{"compound": "HCOO coadsorbed with EtCp on Rh(211) (EtCp preadsorbed at 1.7 nm⁻²)", "system": "supercell area of 1.78 nm²", "method": "rev-vdW-DF2", "net Bader charge on the adsorbate [e]": -0.60, "work function change on adsorption [eV]": 0.02, "highest harmonic wavenumber of the adsorbate [cm-1]": 2911}